Computed values

We ran DFT (HSE06) on Bi2CuFeO6 (R3) and found that its band gap of the HSE06 run from which G0W0 starts is 1.28 eV.
When MnNi2 (I41/amd, no. 141) is calculated with PBEsol+DMFT at 600 K with a fixed double counting, the magnetic ions' share of the states at the poorer edge of the gap by DMFT, taken as 0 if there is no gap or a wide band sets it is 0.00 %.
When Cu3MoSe4 (P-43m, no. 215) is calculated with r2SCAN, the formation energy is -0.35 eV per atom.
When the (20-1) facet of AcBi3S6 (P21/m, no. 11) is calculated with r2SCAN+rVV10 (remark: perhaps lowered by a distortion), the surface energy is 0.49 J/m².
When C49 HfGe2 is calculated with r2SCAN, the magnetic moment is 0.00 μB per atom.
When Y3Ni2Ga7 (Cmmm, no. 65) is calculated with r2SCAN, the volume is 18.2 Å³ per atom.
We ran r2SCAN on FeAl (P4/mmm) and found that its density is 5.44 g/cm³, its energy above competing phases is 56 meV/atom, its cohesive energy is 4.33 eV/atom and its states at Fermi level is 0.50 per eV per atom. When FeAl (Pm-3m) is measured, the density is 5.6 g/cm³.
We ran r2SCAN on CaBePH (P3m1, no. 156) and found that its magnetic moment is 0.00 μB per atom.